Computed values

Q: What does PBEsol give for the point defect Pb_Si (site 2 of 3) in La₂Pt₃SnSi₄ (C222) (1 out of 12)?
A: The density of states within about 0.4 eV of the Fermi level is 0.328 states/eV per atom.